Calculated properties

gaseous Zr(CF3)(OMe)3, name: trimethoxo(trifluoromethyl)zirconium | G0W0@ωB97X-D3(BJ)//ωB97X-D3(BJ) (remark: not checked against measurements) | BE of occupied level 7 (levels counted from the highest, degeneracies grouped): 15.5 eV | BE of occupied level 8 (levels counted from the highest, degeneracies grouped): 15.5 eV | BE of occupied level 9 (levels counted from the highest, degeneracies grouped): 15.7 eV | BE of occupied level 10 (levels counted from the highest, degeneracies grouped): 15.9 eV | BE of occupied level 11 (levels counted from the highest, degeneracies grouped): 15.9 eV | BE of occupied level 12 (levels counted from the highest, degeneracies grouped): 17.6 eV
gaseous SiCl2, name: silicon dichloride | G0W0@ωB97X-D3(BJ)//ωB97X-D3(BJ) (remark: not checked against measurements) | BE of occupied level 7 (levels counted from the highest, degeneracies grouped): 25.2 eV | BE of occupied level 8 (levels counted from the highest, degeneracies grouped): 26.0 eV
gaseous GaMe2(AsH3), name: (arsine)dimethylgallium | G0W0@ωB97X-D3(BJ)//ωB97X-D3(BJ) (remark: not checked against measurements) | BE of occupied level 7 (levels counted from the highest, degeneracies grouped): 13.5 eV | BE of occupied level 8 (levels counted from the highest, degeneracies grouped): 13.6 eV | BE of occupied level 9 (levels counted from the highest, degeneracies grouped): 13.9 eV | BE of occupied level 10 (levels counted from the highest, degeneracies grouped): 13.9 eV | BE of occupied level 11 (levels counted from the highest, degeneracies grouped): 21.2 eV | BE of occupied level 12 (levels counted from the highest, degeneracies grouped): 21.4 eV
gaseous Pt(OAc), name: (acetato)platinum | G0W0@ωB97X-D3(BJ)//ωB97X-D3(BJ) (remark: not checked against measurements) | BE of occupied level 7 (levels counted from the highest, degeneracies grouped): 9.9 eV | BE of occupied level 8 (levels counted from the highest, degeneracies grouped): 11.2 eV | BE of occupied level 9 (levels counted from the highest, degeneracies grouped): 11.4 eV | BE of occupied level 10 (levels counted from the highest, degeneracies grouped): 11.9 eV | BE of occupied level 11 (levels counted from the highest, degeneracies grouped): 12.2 eV | BE of occupied level 12 (levels counted from the highest, degeneracies grouped): 12.2 eV